Computed values

Calculations on the (1 1 0) surface of tetragonal ordered Mg0.5Cd0.5S [I-42d] with band alignment in G0W0 (on r²SCAN's bands) yield a G0W0 ionization potential of 7.73 eV and a G0W0 electron affinity of the most stable surface of 3.87 eV.
Calculations on the (0001) surface of HgAs2 [P-3m1] with band alignment in G0W0 (on r²SCAN's bands) yield a G0W0 ionization potential of 5.46 eV and a G0W0 electron affinity of the most stable surface of 4.48 eV.